a-ZrO<sub>2</sub> on a-Al<sub>2</sub>O<sub>3</sub>, O atom (bonded to 3 Zr at 2.05 to 2.11 Å; 3.4 Å from the defect's centre; 4.9 Å into the amorphous ZrO2 from the interface) at interstitial H (charge +1; 4.1 Å into the amorphous ZrO2 from the interface) in a stack / PBEsol ΔSCF on HSE06 geometries (remark: atoms' shifts narrowly missed their lab check; one small model of the interface) / O 1s binding energy shift relative to the average inside the defect-free amorphous ZrO<sub>2</sub>: 0.23 eV / O 1s core-level shift in the initial-state approximation, relative to the average for atoms inside the amorphous ZrO<sub>2</sub> in the absence of the defect: 0.16 eV / O 1s CLS, screening part (ref. mean line inside defect-free a-ZrO<sub>2</sub>): 0.07 eV